Computed values

SrMgZn2Al2 [P-3m1]
functional: MACE-MPA-0 (machine-learned potential)
remark: without LO-TO splitting
maximum zone-center phonon frequency (no LO-TO splitting): 246 1/cm

rhombohedral K₂BaSnI₆ [R3], [11-20] axis strained uniaxially by -1.6%
functional: r2SCAN
remark: without LO-TO splitting
maximum zone-center phonon frequency (no LO-TO splitting): 110 1/cm

orthorhombic MgCdSeS [Pmm2], (001) in-plane biaxial strain of -1.5%
functional: HSE03
remark: without LO-TO splitting
maximum zone-center phonon frequency (no LO-TO splitting): 277 1/cm

monoclinic CuC₄N₂H₄Cl₂ [C2/m], at 1.5 GPa
functional: r²SCAN+D3(BJ)
remark: without LO-TO splitting
maximum zone-center phonon frequency (no LO-TO splitting): 3252 1/cm

tetragonal YSbO₄ [I4₁/amd]
functional: MACE-MPA-0 (machine-learned potential)
remark: without LO-TO splitting
maximum zone-center phonon frequency (no LO-TO splitting): 768 1/cm

tetragonal OF₂ [I4₁/amd], at 2 GPa
functional: PET-OMat-S+D3(BJ) (machine-learned potential)
remark: without LO-TO splitting
maximum zone-center phonon frequency (no LO-TO splitting): 950 1/cm

tetragonal TiPtHg [P4/nmm], +1.2% shear, axes [100] and [001]
functional: r2SCAN
remark: without LO-TO splitting
maximum zone-center phonon frequency (no LO-TO splitting): 257 1/cm

orthorhombic AlB₂N₃ [Imm2], at 2 GPa
functional: r2SCAN
remark: without LO-TO splitting
maximum zone-center phonon frequency (no LO-TO splitting): 963 1/cm